When a substitutional nitrogen impurity at the oxygen site complexed with a substitutional yttrium impurity at the hafnium site in polar orthorhombic HfO₂ in Pca2₁, no. 29 (ground-state structure at each charge state q) is calculated with r2SCAN meta-GGA (remark: not checked against measurements), the algebraically smallest eigenvalue of P_ij, the elastic dipole tensor, in the 0 charge state (positive if the crystal expands) is 5.3 eV, the second-largest principal component of the elastic dipole tensor for charge state 0 (positive if the defect expands the lattice) is 17.1 eV and the largest principal value of the elastic dipole tensor in charge state 0 (positive for lattice expansion) is 23.2 eV.